Compound  Space group  Theory  First-stage gravimetric iodine release capacity [%]
Mg2ZrI6  P3m1  r2SCAN+rVV10  28.2
CsCa3I6  P-1, No. 2  r2SCAN+rVV10  37.5
Cs6PtSeI2  P4mm, No. 99  r2SCAN+rVV10  19.2
TlAuI4  C2/c, No. 15  r2SCAN+rVV10  14.0